Simulation summary

Task: estimate the rev-vdW-DF2//r2SCAN+rVV10 result for the reaction Zr(CH3)4* → Zr vacancy + Zr(CH3)4(g) at a top Zr atom (originally bonded to 6 F; already out on the surface, 6.4 Å from its lattice site) on F-terminated m-ZrO₂(1̄11) (18.0 F nm⁻²) (for a reconstructed variant of the surface, lateral cell area 1.33 nm²) (remark: not checked against measurements; the surface has many rebuilt forms, and lower ones may exist; the surface is metastable, as it has a lower form).
Answer: energy to desorb the etch product 1.35 eV

Q: What does PBEsol ΔSCF on r2SCAN+rVV10 geometries give for a Si atom (in Cl3Si; bonded to 3 Cl, and to 3 Pd of the surface) of reacted Si2Cl6 (split into Cl3Si (on Pd), 2 × Cl (on Pd) and ClSi (on Pd)) on bare Pd(111) surface (adsorbed at an areal density of 0.95/nm²) (remark: not checked against measurements; other products may be lower)?
A: The EB(Si 2p3/2) + Φ(adsorbate-free surface) − EB(Si 2p3/2, Si bonded to 3 Cl and Si in Si₂Cl₆ gas) is -2.58 eV.

Q: What does LDA on r2SCAN+rVV10 geometries give for a slab of Pca2_1 ZrO₂(001) in contact on both sides with the Si face of short-circuited CoSi₂(001) electrodes (8-cation-layer film, CaF2-type CoSi₂ electrodes strained to the film's lattice, monodomain, sharp interfaces, polarization referenced to the cubic fluorite phase) (remark: the same calculation in r2SCAN+rVV10 missed its lab check; includes any change in the interface's bonding)?
A: The electron barrier with polarization pointing away from the electrode minus that with it pointing toward the electrode is -0.08 eV.

Q: What does DFT (r2SCAN) give for an O atom (bonded to 2 In and 1 Ga; 2.96 Å from the defect) at an O vacancy holding two H (charge +2; as one H on metal and a hydroxyl; the missing O was bonded to 2 In and 1 Ga; nearest metals Ga at 1.9 Å, In at 2.2 Å, In at 2.2 Å, In at 3.4 Å and In at 3.7 Å) in amorphous ternary oxide containing indium and gallium in a mole ratio of 2 to 1 (remark: such values missed their lab check; a learned potential made the glass)?
A: The ¹⁷O quadrupole coupling C_Q (eQV_zz/h) is 4.78 MHz and the quadrupolar asymmetry is 0.79.

Task: estimate the PBEsol on r2SCAN geometries result for chromium in an interstitial position in NiSi₂ (space group Fm3̄m) (remark: not checked against measurements).
Answer: solution energy of Cr relative to bulk Cr -0.21 eV

Q: What does DFT (r2SCAN) give for the 10 O atoms (those within 4 Å of the defect) at an O vacancy (charge 0; the missing O was bonded to 2 Ga and 1 Zn; nearest metals Ga at 1.5 Å, Ga at 1.6 Å, Zn at 2.4 Å, Ga at 3.3 Å and Zn at 3.5 Å) in amorphous InGaZnO_x (In/Ga/Zn molar ratio 1/3/6) (remark: not checked against measurements; a learned potential made the glass)?
A: The mean O 1s ΔBE (initial state, same atoms, defective minus defect-free) is 0.14 eV.

Task: estimate the PBEsol ΔSCF on r2SCAN+rVV10 geometries result for a surface Ni atom (bonded to 4 Si, and to I and Hf of the adsorbate; 0.3 Å above the adsorbate-free surface's top heavy atom) beside intact adsorbed HfI4 on bare NiSi(010), in the setting Pnma, whose b is the shortest axis (coverage 0.89 per nm²) (remark: its lab check passed, but had no case like this; the thin slab distorts; the surface is metastable, as it has a lower form; partly dissociated, with a bond stretched by over 18%; at best metastable, as a reacted form is lower).
Answer: binding energy offset of the nickel 2p3/2 photoemission peak from the substrate's own peak -0.60 eV

Task: estimate the r2SCAN-D4/SMD//B3LYP-D4 result for Cd–S bond oxidation in Cd(OH)(H₂O)₂-SH (CdS cluster model) by aqueous Br₂ (3 additional explicit water molecules, 1 M etchant, stepwise oxidation) (remark: this method missed its lab check; includes the metal's uptake of water; the metal may hold too few waters).
Answer: Gibbs energy of the fourth transition state relative to the separated reactants (Cd-O forms and Cd-S breaks, 25 °C) -125.7 kJ/mol and free energy of the product complex with respect to the isolated reactants at 25 °C -152.2 kJ mol⁻¹